Computed values

InGaZnO4 (amorphous), Ga atom (bonded to 4 O; 3.73 Å from the defect) at an O vacancy (charge 0; the missing O was bonded to 3 In and 1 Zn; nearest metals In at 1.7 Å, Zn at 1.7 Å, In at 2.3 Å, In at 2.6 Å and Ga at 3.6 Å); LAK on r2SCAN geometries (remark: such values missed their lab check; a learned potential made the glass); gallium-71 quadrupolar coupling C_Q: 11.0 MHz